First-principles data

Ti3MoRu2 (space group P4/mmm), (101) surface, 11.6 Å film by r2SCAN+SOC → WF 3.77 eV
FePd4Co2Pt2 (space group C2/m) by EAM (force field) → modulus of rigidity (Hill average) 66.24 GPa, Young's modulus (Voigt–Reuss–Hill average) 180.3 GPa, frequency of the highest optical mode at Γ in the computed cell 240.6 cm^-1, energy relative to the composition-weighted average of FePd₄Pt₄ and FePd₄Co₄ in their C2/m forms -21.68 meV atom⁻¹, Voigt-Reuss-Hill Poisson ratio ν_VRH 0.361, longitudinal wave speed cL in a polycrystal 4.775 km s⁻¹
rhombohedral Na₂PbMnBr₆ (space group R3), iodine-for-bromine substitution (I_{Br}) (site 1 of 2), 1 of 18 replaced by PBEsol → net magnetic moment of the simulation cell (spin only) 15 Bohr magnetons, largest local spin magnetic moment μ_spin 4.449 Bohr magnetons
CaRhSi (space group P4/nmm), (100) surface, 6.1 Å film by HSE06 → WF 3.59 eV
orthorhombic La₂Pd₄AgSb₃ (space group C222), bismuth-for-antimony substitution (Bi_{Sb}) (5-fold site), 1 of 9 replaced by HSE06 → average DOS within approximately ±0.4 eV of the Fermi level 0.293 states/eV per atom
tetragonal Y₂PtN₂ (space group I4/mmm) by BEEF-vdW → average DOS within approximately ±0.4 eV of the Fermi level 0.146 states/eV per atom
trigonal ZnHfN₂ (space group P3m1) by vdW-DF2 (remark: doubtful: it includes the strain energy of another functional's geometry) → enthalpy of formation -1.23 eV per atom
monoclinic SrY₂Ag₂Al₇ (space group C2/m) by r2SCAN+SOC → average DOS within approximately ±0.4 eV of the Fermi level 0.380 states/eV per atom
Li2Cu2TiS4 (space group I-42m), (001) surface, 11.2 Å film by HISS (remark: doubtful: it includes the strain energy of another functional's geometry) → E_surf 0.40 J/m²
La2Ni2Ga (space group C2/c), (010) surface, 5.5 Å film by vdW-DF-C09 → average DOS within approximately ±0.2 eV of the Fermi level 0.824 states/eV per atom
monoclinic HfTiGaSi₂ (space group Cm) by PBEsol → average DOS within approximately ±0.4 eV of the Fermi level 0.483 states/eV per atom, energy relative to the composition-weighted average of Hf₂GaSi₂ and Ti₂GaSi₂ in their Immm forms 12.99 meV atom⁻¹
monoclinic LaPt₃B (space group Pm) by r²SCAN → lattice constant a 4.042 Å, lattice constant b 4.042 Å, c-axis lattice parameter 5.135 Å